Compound & Case & Method & Remark & Result \\
\hline
interstitial C near the interface of amorphous Al2O3 on amorphous InGaZn4O7 & 1.8 Å into the amorphous InGaZn4O7 from interface 1, bonded to 3 O at charge +4, bonded to 1 O + 2 Zn at charge 0 & HSE & one site in one model; a metastable level; the glass itself may hold the carrier; not converged with the cell's size; its depth differs with its charge; this method missed its lab check & E(+3/+2) − E$_V$, with E$_V$ of amorphous InGaZn$_4$O$_7$ 1.68 eV; conduction band minimum of amorphous InGaZn$_4$O$_7$ minus the (+3/+2) charge transition level 0.79 eV; E(+3/+2) − E$_V$, with E$_V$ of amorphous Al$_2$O$_3$ 1.48 eV; conduction band minimum of amorphous Al$_2$O$_3$ minus the (+3/+2) charge transition level 3.95 eV \\
N substituting for O, with H added, near the a-HfO$_2$/a-InGaZn$_4$O$_7$ interface & 2.7 Å into the amorphous InGaZn4O7 from interface 1 & HISS & one site in one model; a metastable level in HSE06; the glass itself may hold the carrier; the passivant doesn't stay bonded at the defect; includes a wider rearrangement of the stack; an unsure charge correction; its depth differs with its charge; the same calculation in HSE06 missed its lab check & E(+5/+4) − E$_V$, with E$_V$ of amorphous InGaZn$_4$O$_7$ 2.79 eV \\